## hydroxylated monoclinic HfO2(-111), with 2.3 terminal OH and 2.3 bridging OH per nm², surface Hf atom (bonded to 6 O, and to Ru of the adsorbate; 1.9 Å below the adsorbate-free surface's top heavy atom) beside the adsorbed product of the step O-H* + Ru(EtCp)2 → O-Ru(EtCp)* + EtCpH, coverage 0.76 per nm²
PBEsol ΔSCF on r²SCAN+rVV10 geometries results
remark: its lab check passed, but had no case like this; its calibration, in a metal, may not carry over; the product may have lower forms; less sure for a transition metal in a compound
Hf 4f7/2 binding energy (referenced to the vacuum level of the adsorbate-free surface, calibrated to one measured line): 20.65 eV